Simulation summary

Q: What does MACE-MPA-0 (machine-learned potential) give for mercury substituting for cadmium (Hg$_{Cd}$) in BaPt$_2$Cd$_4$ (P4$_2$/mnm, No. 136) (1 in 16)?
A: The substitution energy is 0.22 eV.

Q: What does r2SCAN+rVV10 give for tellurium substituting for sulfur (Te$_{S}$) (4-fold site) in MgV$_4$S$_8$ (F$\bar{4}$3m, No. 216) (1 in 32)?
A: The substitution energy is 1.64 eV.

Q: What does GGA-PBEsol give for Pd substituting for Ni (next to 12 Ni) in CrNi7 (Fm-3m) (1 in 28)?
A: The substitution energy is 0.25 eV.

Q: What does GGA-PBEsol give for Al substituting for Ga in YPd5Ga (P4/mmm) (1 in 4)?
A: The substitution energy is -0.37 eV.

Task: estimate the HSE result for Sb substituting for Te in Pd2MnTe4 (I41/amd) (1 in 16) (remark: doubtful: it includes the strain energy of another functional's geometry).
Answer: substitution energy 0.13 eV

Q: What does HSE give for Ga substituting for Sn in SnGe5SeTe5 (P1) (1 in 4) (remark: doubtful: it includes the strain energy of another functional's geometry)?
A: The substitution energy is 0.37 eV.

Task: estimate the r²SCAN result for gallium substituting for carbon (Ga$_{C}$) in B$_6$C (R$\bar{3}$m, No. 166) (1 in 8).
Answer: substitution energy 0.84 eV

Task: estimate the r²SCAN result for S substituting for Se (site 2 of 6) in Bi3InSe6 (P21/m) (1 in 24).
Answer: substitution energy -0.01 eV

Task: estimate the HSE result for silicon substituting for aluminum (Si$_{Al}$) in ordered Sc$_2$CuGa$_{0.5}$Al$_{0.5}$ (R$\bar{3}$m, No. 166) (1 in 4).
Answer: substitution energy -0.66 eV

Q: What does PET-OMat-S (machine-learned potential) give for silver substituting for nickel (Ag$_{Ni}$) in SrNi$_2$Zn$_3$ (P6/mmm, No. 191) (1 in 12)?
A: The substitution energy is 0.22 eV.

Task: estimate the r²SCAN result for germanium substituting for silicon (Ge$_{Si}$) in high-pressure clinoenstatite (MgSiO$_3$) (C2/c, No. 15) (1 in 12).
Answer: substitution energy 3.62 eV

Task: estimate the MACE-MPA-0 (machine-learned potential) result for sulfur substituting for tellurium (S$_{Te}$) in Na$_3$TeF (Pm$\bar{3}$m, No. 221) (1 in 8).
Answer: substitution energy 0.19 eV

Task: estimate the GGA-PBEsol result for cadmium substituting for antimony (Cd$_{Sb}$) in Mn$_2$Pd$_4$SnSb (R$\bar{3}$m, No. 166) (1 in 4).
Answer: substitution energy -0.05 eV

Q: What does r²SCAN give for antimony substituting for phosphorus (Sb$_{P}$) (site 3 of 4) in In$_4$Al$_3$P$_4$As$_3$ (Cm, No. 8) (1 in 12)?
A: The substitution energy is 0.99 eV.

Q: What does HSE give for Ti substituting for Se (site 2 of 2) in β-SeO2 (Pmc21) (1 in 8) (remark: doubtful: it includes the strain energy of another functional's geometry)?
A: The substitution energy is -6.70 eV.

Q: What does HSE give for titanium substituting for zirconium (Ti$_{Zr}$) in Zr$_2$Pd$_9$Ga (P4/mmm, No. 123) (1 in 4)?
A: The substitution energy is 0.99 eV.

Task: estimate the GGA-PBEsol result for selenium substituting for astatine (Se$_{At}$) (22-fold site) in BaH$_2$At (Cm, No. 8) (1 in 8).
Answer: substitution energy 1.48 eV

Q: What does r²SCAN give for gallium substituting for zinc (Ga$_{Zn}$) (site 2 of 4) in ordered Cd$_{0.375}$Hg$_{0.125}$Zn$_{0.5}$Te (R3m, No. 160) (1 in 12)?
A: The substitution energy is 1.13 eV.

Q: What does HSE give for copper substituting for iridium (Cu$_{Ir}$) (site 3 of 3) in Ca$_2$Ir$_5$B$_4$ (Fmmm, No. 69) (1 in 15)?
A: The substitution energy is 1.85 eV.

Task: estimate the r²SCAN result for Ga substituting for In (site 7 of 7) in In7P2As4Sb (Cm) (1 in 21).
Answer: substitution energy 0.00 eV

Q: What does r²SCAN give for phosphorus substituting for selenium (P$_{Se}$) in ordered Mg$_{0.75}$Cd$_{0.25}$Se (P$\bar{4}$3m, No. 215) (1 in 16)?
A: The substitution energy is 3.18 eV.

Q: What does r²SCAN give for scandium substituting for titanium (Sc$_{Ti}$) in TiRhCu$_2$ (I4/mmm, No. 139) (1 in 9)?
A: The substitution energy is -0.39 eV.

Q: What does HSE give for cadmium substituting for magnesium (Cd$_{Mg}$) in Mg$_2$Pt$_6$B (Fm$\bar{3}$m, No. 225) (1 in 8)?
A: The substitution energy is 1.44 eV.

Q: What does r2SCAN+rVV10 give for tin substituting for vanadium (Sn$_{V}$) (site 1 of 2) in SrNb$_2$V$_2$O$_{11}$ (Cm, No. 8) (1 in 4)?
A: The substitution energy is 6.50 eV.